HSE06 on r²SCAN geometries gives an In atom (bonded to 6 O at 2.12 to 2.28 Å) in amorphous InGaZnO4 quenched at 3 K/ps (defect-free, quenched sample 2) (remark: such values missed their lab check, which had only other elements; a learned potential made the glass; the sign means little, as η is near 1) a ¹¹⁵In NQCC (C_Q) of 146 MHz.